crystal; symmetry; functional; remark; net magnetization [μB/atom]
DyPd5Ga; P4/mmm; DFT (r2SCAN); 4f moments left out; 0.00
LiSc4O5; I4/m; r²SCAN+rVV10; -; 0.00
Tm11Rh4In9; Cmmm; DFT (r2SCAN); 4f moments left out; 0.00
CaPt3Si2; C2/m; DFT (r2SCAN); -; 0.00